{"formula": "CuZnSi2O6", "sg": "P3m1", "xc": "MACE-MPA-0 (machine-learned potential)", "lowest zone-centre optic mode frequency (negative when imaginary) [cm^-1]": 34.68}
{"formula": "Li3BiO4", "sg": "I-43m", "xc": "evGW@r2SCAN", "calculated energy band gap [eV]": 3.95}
{"formula": "trigonal InAl₅P₂As₄", "sg": "P3m1, #156", "case": "+1% uniaxial strain along [1-100]", "xc": "HSE06", "conduction-band effective mass [m0]": 0.33}
{"formula": "trigonal sodium hexafluoroplatinate (Na₂PtF₆)", "sg": "P-3m1, #164", "xc": "PBEsol", "ΔHf [eV atom⁻¹]": -2.02}
{"formula": "C6H12N2S4", "sg": "P-1", "xc": "TASK", "remark": "doubtful", "hole effective mass (harmonic mean over directions) [m0]": 2.623}
{"formula": "monoclinic Al₄AgMgBa₂", "sg": "C2/m, #12", "case": "+1.6% uniaxial strain along [010]", "xc": "r2SCAN", "N(E) within ~0.2 eV of EF [states/eV per atom]": 0.607, "uniaxial stress σ (positive in tension) [GPa]": 0.999}
{"formula": "hexagonal RuNbTi₂N₄", "sg": "P-6m2, #187", "xc": "LDA", "N(E) within ~0.2 eV of EF [states/eV per atom]": 0.488}
{"formula": "cubic Mo₂Ta", "sg": "Fd-3m, #227", "case": "on the lattice of TaCr2", "xc": "r2SCAN+rVV10", "calculated energy band gap [eV]": 0.00}
{"formula": "CaRhAs", "sg": "P213", "case": "at 2 GPa", "xc": "PET-OMAD-S (machine-learned potential)", "average volume per atom [Å³ per atom]": 20.7}
{"formula": "rhombohedral Sn₆AuNi", "sg": "R-3, #148", "xc": "PBEsol", "ΔHf [eV atom⁻¹]": -0.11}
{"formula": "trigonal MoBaPO₆", "sg": "P-31c, #163", "case": "on the lattice of BaMoAsO6", "xc": "PBEsol", "largest atomic spin magnetic moment [μ_B]": 0.784}
{"formula": "Ba3CdO4", "sg": "Amm2", "case": "on the lattice of Ba3PbO4", "xc": "PBEsol", "median of the optical transition energies [eV]": 6.029}
{"formula": "tetragonal NiRuVHf", "sg": "P4mm, #99", "xc": "PBEsol", "N(E) within ~0.2 eV of EF [states/eV per atom]": 1.093, "avg. Fermi velocity vF [10⁵ m/s]": 2.241}
{"formula": "hexagonal Al₃Ti₂Hf₂", "sg": "P6/mmm, #191", "xc": "PBEsol", "N(E) within ~0.2 eV of EF [states/eV per atom]": 0.515}
{"formula": "monoclinic silane (SiH₄)", "sg": "C2/c, #15", "case": "at 8 GPa", "xc": "HSE06+D3", "remark": "doubtful: two programs disagree under rev-vdW-DF2", "unit-cell parameter c [Å]": 6.879, "volume change [%]": -42.23}
{"formula": "orthorhombic GaIn₃Te₄", "sg": "Pmmm, #47", "case": "-2.4% uniaxial strain along [010], other dimensions held", "xc": "LDA", "N(E) within ~0.2 eV of EF [states/eV per atom]": 0.433}